Simulation summary

the isolated neutral Cd–Ta diatomic system (Φ = V/VC, with VC the bare-nucleus Coulomb repulsion, lowest electronic state found) was studied in scalar-relativistic r2SCAN (remark: not checked against measurements), where its screening function (0.4 Å apart) equals 0.0622, its screening function (0.45 Å apart) equals 0.0482, its screening function (0.5 Å apart) equals 0.0379, its screening function (0.6 Å apart) equals 0.0245, its screening function (0.7 Å apart) equals 0.0164 and its screening function (0.8 Å apart) equals 0.0109.
Within scalar-relativistic r2SCAN, an isolated pair of neutral Mg and Kr atoms (lowest electronic state found, the interaction energy over the bare nuclei's repulsion) (remark: not checked against measurements) is found to have a screening function (1.8 Å apart) of 0.00168, a screening function (2 Å apart) of 0.00101, a screening function (2.2 Å apart) of 0.000639, a screening function (2.4 Å apart) of 0.000423, a screening function (2.6 Å apart) of 0.000289 and a screening function (2.8 Å apart) of 0.000199.
Within scalar-relativistic r2SCAN, the isolated neutral Ne–Al diatomic system (Φ = V/VC, with VC the bare-nucleus Coulomb repulsion, lowest electronic state found) (remark: not checked against measurements) is found to have a screening function (0.1 Å apart) of 0.523, a screening function (0.15 Å apart) of 0.408, a screening function (0.2 Å apart) of 0.327, a screening function (0.25 Å apart) of 0.261, a screening function (0.3 Å apart) of 0.208 and a screening function (0.35 Å apart) of 0.167.
Within scalar-relativistic r2SCAN, the isolated neutral He–O diatomic system (Φ = V/VC, with VC the bare-nucleus Coulomb repulsion, lowest electronic state found) (remark: not checked against measurements) is found to have a screening function (0.25 Å apart) of 0.298, a screening function (0.3 Å apart) of 0.232, a screening function (0.35 Å apart) of 0.179, a screening function (0.4 Å apart) of 0.137, a screening function (0.45 Å apart) of 0.104 and a screening function (0.5 Å apart) of 0.0790.
the isolated neutral Si–I diatomic system (Φ = V/VC, with VC the bare-nucleus Coulomb repulsion, lowest electronic state found) was studied in scalar-relativistic r2SCAN (remark: not checked against measurements), where its screening function (0.25 Å apart) equals 0.184, its screening function (0.3 Å apart) equals 0.148, its screening function (0.35 Å apart) equals 0.119, its screening function (0.4 Å apart) equals 0.0957, its screening function (0.45 Å apart) equals 0.0780 and its screening function (0.5 Å apart) equals 0.0646.
Within scalar-relativistic r2SCAN, an isolated system of two neutral osmium atoms (Φ = V/VC, with VC the bare-nucleus Coulomb repulsion, lowest electronic state found) (remark: not checked against measurements; lacks spin-orbit coupling, which matters here) is found to have a screening function (1.1 Å apart) of 0.00231, a screening function (1.2 Å apart) of 0.00150, a screening function (1.3 Å apart) of 0.000949, a screening function (1.4 Å apart) of 0.000572, a screening function (1.5 Å apart) of 0.000318 and a screening function (1.6 Å apart) of 0.000149.
Within scalar-relativistic r2SCAN, the isolated neutral K–Lu diatomic system (Φ = V/VC, with VC the bare-nucleus Coulomb repulsion, lowest electronic state found) (remark: not checked against measurements) is found to have a screening function (0.3 Å apart) of 0.121, a screening function (0.35 Å apart) of 0.0937, a screening function (0.4 Å apart) of 0.0738, a screening function (0.45 Å apart) of 0.0581, a screening function (0.5 Å apart) of 0.0460 and a screening function (0.6 Å apart) of 0.0301.
the isolated neutral He–Na diatomic system (Φ = V/VC, with VC the bare-nucleus Coulomb repulsion, lowest electronic state found) was studied in scalar-relativistic r2SCAN (remark: not checked against measurements), where its screening function (0.6 Å apart) equals 0.106, its screening function (0.7 Å apart) equals 0.0829, its screening function (0.8 Å apart) equals 0.0623, its screening function (0.9 Å apart) equals 0.0455, its screening function (1 Å apart) equals 0.0327 and its screening function (1.1 Å apart) equals 0.0233.